Computed values

Formula; Case; Functional; Frequency below which heat is carried (50%) [cm-1]; Frequency below which heat is carried (90%) [cm-1]
bixbyite-type iron sesquioxide; at T = 600 K; r²SCAN+U; 73; 179